First-principles data

Q: What does PBEsol on HSE06 geometries give for Ti on Si's site in diamond cubic Si (space group Fd-3m) (charge -1, spin 1/2, about D2d symmetry, nucleus: Si with 4 Si at 2.34 to 2.36 Å, 5.98 Å from the atom with the most spin, mean of 8 alike) (remark: sensitive to the k-mesh)?
A: The net spin on the atom (in its Voronoi cell) is 0.005 electrons.

Task: estimate the B2GP-PLYP-D3(BJ)//ωB97X-D3(BJ) result for the gas-phase dissociative electron attachment e⁻ + Mo(PMe3)2 → Mo(PMe3)⁻ + PMe3 (remark: not checked against measurements; spin-contaminated; an electronic state is unsure).
Answer: thermochemical threshold energy at 0 K 1.22 eV

Q: What does rev-vdW-DF2 give for the formation of 2 CCC* from open-chain C6* on the Mo(110) slab (chain-C6: a chain of bare carbon atoms)?
A: The C-C distance in the transition state (breaking bond) is 2.03 Å, the magnitude of the transition state's imaginary frequency (rigid slab) is 232 cm-1, the net Bader charge on the adsorbate in the transition state is -3.32 e and the zero-point correction to the forward barrier is -0.08 eV.

Q: What does DFT-r2SCAN give for an O atom (bonded to 1 In and 3 Ga; 3.70 Å from the defect) at an O vacancy (charge +2; the missing O was bonded to 3 In and 1 Zn; nearest metals In at 2.2 Å, In at 2.3 Å, In at 2.6 Å, Zn at 2.7 Å and Ga at 3.1 Å) in a-InGaZnO$_{4}$ (cooling rate 3 K/ps) (remark: such values missed their lab check; a learned potential made the glass)?
A: The quadrupole coupling C_Q of ¹⁷O is -2.76 MHz and the field-gradient asymmetry η is 0.15.

Q: What does transition-state theory on rev-vdW-DF2//r²SCAN+rVV10 give for the reaction O-[C4H12NSi]* + HfCp2Cl2 → O-Hf(C5H5)2Cl* + [C4H12NSi]Cl (HfCp2Cl2 = dichlorobis(cyclopentadienyl)hafnium) at a full inhibitor layer of bis(dimethylamino)dimethylsilane (bound by SiMe2(NMe2)2 + H* → SiC4H12N* + C2H7N; 1.7 per nm²) on a-HfO$_{2}$ with an OH site density of 6.7 sites/nm² (1.19 nm² cell, gas at 10 Pa) (remark: not checked against measurements; from a constrained structure, not a true saddle; one patch of a glass that a learned potential made; with estimated vibrations)?
A: The log10 of the rate constant of the reaction from the adsorbed state in s⁻¹ (250 °C) is -22.1.

Task: estimate the detailed balance with unit sticking on optB88-vdW//rev-vdW-DF2 result for SiH$_{3}$Br on Si-terminated NbSi$_{2}$(10$\bar{1}$2) (remark: the same calculation in rev-vdW-DF2 missed its lab check on binding energies).
Answer: log10 of the desorption rate constant in s⁻¹ (200 °C) 7.9, log10 of the desorption rate constant in s⁻¹ (300 °C) 9.4 and log10 of the desorption rate constant in s⁻¹ (400 °C) 10.5

Q: What does r²SCAN+rVV10 give for EtSH adsorbed on fluorinated bixbyite Y2O3(111), with 3.1 bridging F per nm² (coverage 0.52 per nm², intact) (remark: at best metastable, as a reacted form is lower in r2SCAN+rVV10)?
A: The net Bader charge on the adsorbate is 0.02 e and the vacuum level shift on adsorption is -0.41 eV.

Q: What does r²SCAN+rVV10 give for the reaction Cu* + SiF4(g) → [1 Si in Cu's place, with 3 F adsorbed]* + CuF(g) at a top Cu atom (originally bonded to 1 O) on bare Cu2O(111) (1.24 nm² cell) (remark: not checked against measurements; a state may be metastable; another spin state is close in energy; its electronic state is in doubt; the new atom lies far from the old one's site)?
A: The reaction energy of the conversion is 2.83 eV.

Q: What does RPBE//rev-vdW-DF2 give for CHC adlayer on Si-terminated Mo$_{3}$Si(110) (1.35 nm² cell) (remark: not checked against measurements; the surface itself rearranges)?
A: The mean formation energy per adsorbate (7.4 per nm², against CH4(g) and H2(g)) is 3.70 eV, the mean formation energy per adsorbate (8.1 per nm², against CH4(g) and H2(g)) is 3.82 eV, the mean formation energy per adsorbate (8.9 per nm², against CH4(g) and H2(g)) is 3.94 eV and the mean formation energy per adsorbate (11.8 per nm², against CH4(g) and H2(g)) is 4.17 eV.

Task: estimate the B3LYP-D4/C-PCM result for the first transition state in the aqueous cleavage of the Si-N bond of Si(NHSiH3)F2-NHSiH3 (a cluster model of silicon nitride) by HF with H3O⁺ (3 further explicit waters, etchant at 1 mol/L, its parts already together, associative path; at this point: Si-F forms and H transfer) (remark: a structure keeps a stray imaginary mode).
Answer: Si-N distance (bond to the leaving group) 1.728 Å, magnitude of the imaginary frequency 162 cm-1, Si-F distance (forming bond) 2.353 Å and angle between the forming bond and the bond to the leaving group 80 degrees

Q: What does RPBE on rescaled rev-vdW-DF2 geometries give for Ge in place of one Ru atom 4.6 Å below the Ru(10-10) surface (remark: the same calculation in rev-vdW-DF2 missed its lab check on pure metals)?
A: The substitution energy (Ge taken from solid Ge, Ru returned to solid Ru) is 0.30 eV.

Q: What does RPBE-D3//r²SCAN+rVV10 give for H$_{2}$S adsorbed on low-cristobalite SiO$_{2}$(101) with a surface Si–H density of 4.9 nm⁻² (coverage 0.61 per nm², intact) (remark: not checked against measurements)?
A: The adsorption energy (negative if bound) is -0.24 eV.